With TASK, we obtain for ordered Mg0.25Hg0.5Zn0.25Te [R3m] a computed lowest direct bandgap of 0.883 eV.
Calculations on kesterite-type SnZnCu2Se4 (-1% biaxial strain parallel to (001)) with DFT-r2SCAN yield a unit-cell edge length a of 5.642 Å, a lattice parameter c of 11.52 Å, a theoretical density of 5.678 g cm⁻³, an average nearest-neighbor distance of 2.434 Å, a shortest center-to-vertex distance in the Cu coordination polyhedron of 2.405 Å and a longest Cu bond length in the first coordination shell of 2.409 Å. Experimentally, SnZnCu2Se4 (tetragonal, I-4) has a = 5.688, c = 11.347 Å (single crystal, grown by Bridgman method). Experimentally, unstrained SnZnCu2Se4 (tetragonal, I-4) has a density of 5.68 g/cm³.
With r2SCAN+D3(BJ), we obtain for ZnVCaF6 [P312] a CBM effective mass of 0.58 m0.
With DFT-HSE06, we obtain for PdWTi2 [Immm] a V/N of 15.4 Å³ per atom.
Calculations on NiTa [P4/mmm] with DFT-r2SCAN yield a formation energy from the elements of -0.13 eV per atom.
With WC, we obtain for AlCuAg [Ama2] a computed Eg of 0.00 eV.
With DFT-PBEsol, we obtain for Y2AsN [P4/mmm] (remark: without LO-TO splitting) an ω_max(Γ) of 292 1/cm.
Calculations on ordered Ba0.5Sr0.5Cl2 [P4/nmm] (m/n superlattice, m = 2, n = 2) with DFT-PBEsol yield a formation energy from the elements of -2.59 eV per atom.
With r2SCAN+D3(BJ), we obtain for ordered GeS0.5Se1.5 [Pm] (lattice fixed to that of Hf2SSe3) a lowest optical phonon frequency at Γ (imaginary shown as negative) of 67.89 1/cm.
Calculations on ordered Rb0.5Na0.5LiS [P4mm] with DFT-PBEsol yield a formation energy from the elements of -1.20 eV per atom.
Calculations on Sr2Ru4Ge2AsP [Amm2] (-1% biaxial strain in the (100) plane) with MACE-MPA-0 (machine-learned potential) yield a strain-induced change in total energy of 2.032 meV atom⁻¹ and an avg. in-plane stress (+ = tension) of -1.705 GPa.
Calculations on Mg2C3 [C2/m] (ε = +3.6% along [001], all other strain components zero) with DFT-HSE06 yield a lowest optical phonon frequency at Γ (imaginary shown as negative) of 233.0 1/cm.